GGA-PBEsol predicts that Hf2AuSi2 [P4/mbm] has a calculated bandgap energy of 0.0 eV.
GGA-PBEsol gives the (100) surface of VIr5 [Cmmm] (7.6 Å film) a calculated bandgap energy of 0.0 eV.